a 6-atom Fe cluster on Ti(0001), lowest form found, unreacted with the surface; RPBE (remark: the same calculation in r2SCAN+rVV10 missed its lab check; a larger cell may hold a lower, longer shape; rests on an intact structure that is metastable against reacting with the surface; the slab's magnetism may be an artefact; its magnetic state differs between methods); fragmentation energy into adsorbed clusters of 3 and 3 atoms: 0.31 eV